| Formula | Symmetry | Case | Method | Result |
|---|---|---|---|---|
| Sr2Ca2AsBiO | I4mm | - | HSE06 hybrid DFT | calculated direct gap Eg,dir 1.600 eV |
| C16H11ClO | P1 | +2.25% uniaxial strain along [010], other dimensions held | rVV10 | calculated direct gap Eg,dir 2.156 eV |
| ordered Ba0.25Ca0.75MgSbH | I4mm | - | r2SCAN meta-GGA | calculated direct gap Eg,dir 0.721 eV |
| XeC2O4F2 | C2/m | -1.5% biaxial strain in the (100) plane | rVV10 | calculated direct gap Eg,dir 3.123 eV |
| C10H6Al2F4N4 | C2/m | - | r²SCAN+rVV10 | calculated direct gap Eg,dir 4.043 eV |
| Ti4Co3IrP4 | P-43m | on the lattice of Ti4Co3IrAs4 | HSE06 hybrid DFT | calculated direct gap Eg,dir 1.452 eV; median of the energy distribution of optical transitions 4.388 eV |
| ordered In0.75Ga0.25Sb | I-42m | +1% uniaxial strain along [110] | HSE06 hybrid DFT | calculated direct gap Eg,dir 0.256 eV |
| K3SeO4F | I4/mcm | +2.25% shear strain between [100] and [001] | PBE0@PBE | calculated direct gap Eg,dir 7.072 eV |
| Sr2CoTaO6 | Fm-3m | - | PBEsol+SOC | calculated direct gap Eg,dir 0.660 eV |
| C10H16O5 | P1 | at 0.5 GPa | HSE06+D3(BJ) | calculated direct gap Eg,dir 7.331 eV |
| Cd6S2SeTe3 | Cm | +2% biaxial strain in the (001) plane | DFT (PBEsol) | calculated direct gap Eg,dir 0.313 eV |
| CH4N2O | P4/nmm | - | HSE06+D3(BJ) | calculated direct gap Eg,dir 6.327 eV |